{"compound": "m-HfO2", "system": "complex of a W dopant on a Hf site and a Sr dopant on a Hf site, charge -1, spin 1/2, about C1 symmetry, nucleus: O with 3 Hf at 2.08 to 2.37 Å, 1 W at 2.23 Å and 1 O at 2.33 Å, 2.23 Å from the atom with the most spin", "method": "DD-PBE0 on HSE06 geometries", "isotropic ¹⁷O hyperfine coupling a [MHz]": -1.51, "axial ¹⁷O hyperfine coupling b (A∥ = a + 2b) [MHz]": -3.11, "quadrupole coupling eQVzz/h of ¹⁷O [MHz]": -2.07, "net spin on the atom (in its Voronoi cell) [electrons]": 0.025}